First-principles data

At the PET-OMat-S (machine-learned potential) level, Hf2Si (space group I4/mcm) (uniaxial [100] strain of +3%) shows an E_strain of 9.451 meV per atom and a uniaxial stress (tension positive) of 5.524 GPa.

At the r²SCAN level, SrAuAs (space group P-6m2) ((0001) plane strained biaxially by +2.4%) (remark: doubtful) shows an E_strain of 15.95 meV per atom.

According to PET-OMat-S (machine-learned potential), LiLuS2 (space group R-3m) (-4.5% biaxial (0001) strain at constant perpendicular cell length) has an E_strain of 42.04 meV per atom and a mean biaxial stress (tension positive) of -8.398 GPa.

According to GGA-PBEsol, TlC4O2F2 (space group P-1) (+1.5% uniaxial deformation along [010], cell otherwise fixed) has an E_strain of -0.027 meV per atom and a uniaxial stress (tension positive) of 0.351 GPa.

At the rev-vdW-DF2 level, 1T-SnSe2 (space group P-3m1) ((10-10) plane strained biaxially by +0.75%) shows an E_strain of 0.582 meV per atom and a mean biaxial stress (tension positive) of 0.501 GPa.

According to r²SCAN, Cu3Pd3In2SnSb (space group Pm) ((001) plane strained biaxially by +1.5%) (remark: doubtful) has an E_strain of 4.171 meV per atom.

According to PET-OMat-S (machine-learned potential), Ti12FeCo3 (space group C2/m) (-3% biaxial (001) strain at constant perpendicular cell length) has an E_strain of 26.43 meV per atom and a mean biaxial stress (tension positive) of -10.05 GPa.

According to r²SCAN, MnCo5Tl6 (space group Cmmm) (-1% biaxial strain in the (001) plane) (remark: doubtful) has an E_strain of 1.021 meV per atom and a mean biaxial stress (tension positive) of -0.894 GPa.

According to MACE-MPA-0 (machine-learned potential), Au8In2Bi (space group P-1) (+1.6% biaxial strain in the (100) plane, other dimensions held) (remark: doubtful) has an E_strain of 5.763 meV per atom and a mean biaxial stress (tension positive) of 2.632 GPa.

According to GGA-PBEsol, Ba2MgUO6 (space group Fm-3m) ((111) plane strained biaxially by +3%) has an E_strain of 17.27 meV per atom and a mean biaxial stress (tension positive) of 6.089 GPa.

At the rev-vdW-DF2 level, WTiS2Se2 (space group P-6m2) (+2.4% biaxial (0001) strain at constant perpendicular cell length) shows an E_strain of 14.19 meV per atom and a mean biaxial stress (tension positive) of 4.703 GPa.

According to r²SCAN, Ba2CuAg3O4 (space group C2/m) ((001) plane strained biaxially by +1.2%) has an E_strain of 1.388 meV per atom and a mean biaxial stress (tension positive) of 1.184 GPa.

According to PET-OMat-S (machine-learned potential), a freestanding sheet of CdSnSeTe (biaxial in-plane strain ε = +1%) has an E_strain of 0.674 meV per atom and an avg. in-plane σ_2D (tension > 0) of 0.261 N/m.

At the PET-OMat-S (machine-learned potential) level, hexagonal WO3 (space group P6/mmm) (under +1.12% shear between [1-100] and [0001]) shows an E_strain of 0.364 meV per atom and a τ_shear of 0.658 GPa.

According to GGA-PBEsol, Chevrel-phase Mo3S4 (uniaxial [1-100] strain of -1.5%) has an E_strain of 1.093 meV per atom and a uniaxial stress (tension positive) of -1.157 GPa.

According to r2SCAN+D4, SbS (space group P-3m1) (+1% biaxial (0001) strain at constant perpendicular cell length) has an E_strain of 1.967 meV per atom and a mean biaxial stress (tension positive) of 1.188 GPa.